We ran PET-OMat-S (machine-learned potential) on Cd3SSeTe [P3m1, no. 156] and found that its bulk elastic modulus is 42 GPa.
When CuAuIn2 [P4/mmm] (at 10 GPa) is calculated with HSE06, the cell volume per atom is 17.4 Å³/atom.
We ran PBEsol on HfTa<sub>3</sub>Rh<sub>4</sub> [Cm, #8] (+0.8% biaxial strain in the (001) plane) and found that its first-shell Rh bond distance (max.) is 3.241 Å and its lattice strain perpendicular to the (001) planes is -0.661 %.
We ran r2SCAN+D3(BJ) on InAl3Sb2As2 [P3m1] and found that its calculated band-gap energy is 0.19 eV.
When B<sub>2</sub>PSb [I-42d, #122] is calculated with PBEsol, the bulk elastic modulus is 135 GPa.
We ran PBEsol on La<sub>5</sub>YO<sub>9</sub> [P31m, #157] and found that its elastic tensor component C<sub>13</sub> is 88.47 GPa, its elastic tensor component C<sub>33</sub> is 140.0 GPa, its elastic tensor component C<sub>44</sub> is 65.56 GPa, its ν (Hill average) is 0.346, its polycrystalline longitudinal sound velocity is 5.282 km/s and its polycrystalline transverse sound velocity is 2.565 km/s.
We ran HSE06 on Ba<sub>3</sub>AlO [Pm-3m, #221] and found that its bulk elastic modulus is 35 GPa.
When Pt<sub>8</sub>NiPd [P4/m, #83] (-0.8% biaxial strain in the (001) plane) is calculated with r²SCAN (remark: doubtful: the cells may be in different spin or electronic states, so their differences needn't come from the stated change), the net spin moment is 0.26 Bohr magnetons per atom.
When FrRuF<sub>6</sub> [R-3, #148] is calculated with MS-PBEl, the cell volume per atom is 21.6 Å³/atom.
When CaNa<sub>2</sub>S<sub>2</sub> [P-3m1, #164] is calculated with rev-vdW-DF2, the cell volume per atom is 22.7 Å³/atom.
We ran r²SCAN on Ti6Cd2Cu [Fmmm] (+1.5% uniaxial strain along [010]) and found that its first-shell Cu bond distance (max.) is 3.021 Å.
We ran PBEsol on Co<sub>3</sub>Si [Fm-3m, #225] (remark: without LO-TO splitting) and found that its top zone-centre optical mode is 326 cm^-1.
In experiments on unstrained GaS (P63/mmc), the smallest direct gap is 2.83 eV (single crystal, 298 K, peak position, possibly excitonic, reflection peak). We ran HSE06+D3(BJ) on gallium(II) sulfide (GaS) [R3m, #160] (+1.5% biaxial strain in the (0001) plane) and found that its calculated minimum vertical band gap is 2.377 eV.
We ran PBEsol on SrCrF<sub>6</sub> [P312, #149] (remark: without LO-TO splitting) and found that its top zone-centre optical mode is 613 cm^-1.
When LiLuOS [P4/nmm, #129] (on the lattice of LiLaOS) is calculated with HSE06+BSE, the n(589 nm) with excitonic effects is 2.508.
When ordered SiSe<sub>0.5</sub>S<sub>1.5</sub> [C2, #5] is calculated with r²SCAN, the bulk elastic modulus is 29 GPa.
When ordered Mg<sub>0.5</sub>Cd<sub>0.5</sub>S [R-3m, #166] is calculated with N12 (remark: without LO-TO splitting), the top zone-centre optical mode is 391 cm^-1.
When Ru<sub>2</sub>Al<sub>3</sub> [I4/mmm, #139] (+3.38% shear strain between [100] and [001]) is calculated with PET-MAD-S 1.6 (machine-learned potential) (remark: without LO-TO splitting), the top zone-centre optical mode is 412 cm^-1.
We ran r²SCAN on CdSnZn<sub>2</sub>Te<sub>4</sub> [C2/m, #12] (+1% biaxial strain in the (010) plane) and found that its length of lattice vector a is 14.21 Å, its b is 4.182 Å, its c-axis length is 7.333 Å, its ρ is 6.752 g/cm³, its ⟨d<sub>NN</sub>⟩ is 2.926 Å and its smallest first-neighbour distance of tin is 3.104 Å.
We ran PBEsol on HfPdGe [Pnma, #62] and found that its cell volume per atom is 16.4 Å³/atom.
When Mn4Co4BiSb3 [P-43m] is calculated with PBEsol, the heat of formation is 0.01 eV/atom.
When RuPt2Al4 [R-3m] (-1% uniaxial strain along [0001]) is calculated with PET-OMAD-S (machine-learned potential), the lowest optical phonon frequency at Γ (imaginary shown as negative) is 96.58 cm^-1.
We ran rVV10 on TlGaSSe [P6<sub>3</sub>mc, #186] (+2.4% biaxial strain in the (0001) plane) and found that its cell volume per atom is 27.9 Å³/atom.
In the lab, unstrained AlP (zincblende, F-43m) shows a density of 2.42 g/cm³ (298 K). When cubic aluminium phosphide (-1% uniaxial strain along [110]) is calculated with r²SCAN, the ρ is 2.361 g/cm³, the ⟨d<sub>NN</sub>⟩ is 2.362 Å, the smallest first-neighbour distance of phosphorus is 2.362 Å, the first-shell P bond distance (max.) is 2.369 Å and the average Poisson strain is 0.245 %.
When MgPt<sub>2</sub>Al [I4/mmm, #139] is calculated with TPSS, the density of states within about 0.2 eV of the Fermi energy is 0.263 states/eV per atom and the ⟨v<sub>F</sub>⟩ is 9.229 10⁵ m/s.
When ZrTaSi2 [Pmc21] is calculated with r²SCAN, the cell volume per atom is 16.3 Å³/atom.
When BaLaIr<sub>2</sub>Ge<sub>6</sub> [Amm2, #38] is calculated with HSE06, the density of states within about 0.2 eV of the Fermi energy is 0.245 states/eV per atom.
When CsSiO6I [P312] is calculated with SevenNet-0 (machine-learned potential) (remark: without LO-TO splitting), the top zone-centre optical mode is 724 cm^-1.
We ran PBEsol on ordered AlP<sub>0.5</sub>As<sub>0.5</sub> [R3m, #160] (+1.5% biaxial strain in the (0001) plane) and found that its cell volume per atom is 22.1 Å³/atom.
We ran HSE06 on ordered MgSe<sub>0.25</sub>Te<sub>0.75</sub> [I-42m, #121] (-0.8% biaxial strain in the (001) plane) and found that its calculated band-gap energy is 3.11 eV.
We ran rVV10 on Hf<sub>2</sub>NbSe<sub>2</sub>Te<sub>4</sub> [P3m1, #156] and found that its calculated band-gap energy is 0.00 eV.
When TiAlC<sub>2</sub> [P-6m2, #187] is calculated with PBEsol, the heat of formation is 0.01 eV/atom.